First-principles data

At the r²SCAN+rVV10 level, the reaction Zr* + 4 F* + H2(g) → Zr vacancy + ZrHF3(g) + HF(g) at a top Zr atom (originally bonded to 6 F; already out on the surface, 6.4 Å from its lattice site) on m-ZrO2(-111) fluorinated to 18.0 F per nm² (in a rebuilt form of the surface, 1.33 nm² cell) (remark: this method missed its lab check on which materials etch; the surface has many rebuilt forms, and lower ones may exist; the surface is metastable, as it has a lower form) shows a total reaction energy per atom removed of 4.78 eV.
At the ωB97M-V//r²SCAN+rVV10 level, the reaction Zr* + 4 F* + 2 H2(g) → Zr vacancy + ZrH2F2(g) + 2 HF(g) at a top Zr atom (originally bonded to 6 F) on amorphous-state ZrF4 (1.39 nm² cell) (remark: r2SCAN+rVV10 missed its lab check on which materials etch; one site of one small amorphous model) shows a total reaction energy per atom removed of 7.34 eV.
According to rev-vdW-DF2//r²SCAN+rVV10, the etch reaction LaCl3(s) + Hdmae(g) → LaCl2(dmae)(g) + HCl(g) (dmae = 2-dimethylaminoethoxide) of bulk LaCl3 crystal in P63/m (remark: only r2SCAN+rVV10 has a lab check's verdict) has a total reaction energy per atom removed of 2.80 eV.
According to RPBE//r²SCAN+rVV10, the reaction Sn* + 4 F* + HBr(g) → Sn vacancy + SnF3Br(g) + HF(g) at a top Sn atom (originally bonded to 6 F) on SnF4(001) facet (1.65 nm² cell) (remark: r2SCAN+rVV10 missed its lab check on which materials etch) has a total reaction energy per atom removed of 0.88 eV.
According to ωB97M-V//r²SCAN+rVV10, the reaction Al* + 3 F* + 3 SiCl4(g) → Al vacancy + AlCl3(g) + 3 SiFCl3(g) at a top Al atom (originally bonded to 6 F) on α-AlF3(01-12) at its sixfold site (1.92 nm² cell) (remark: r2SCAN+rVV10 missed its lab check on which materials etch) has a total reaction energy per atom removed of 4.61 eV.
At the rev-vdW-DF2//r²SCAN+rVV10 level, the reaction Hf* + 4 F* + 2 HCOOH(g) → HfF2(HCOO)2(g) + 2 HF(g) at the added Hf atom (originally bonded to 6 F) on HfF4(100) slab with one more HfF4 unit (1.52 nm² cell) (remark: r2SCAN+rVV10 missed its lab check on which materials etch) shows a total reaction energy per atom removed of 1.83 eV.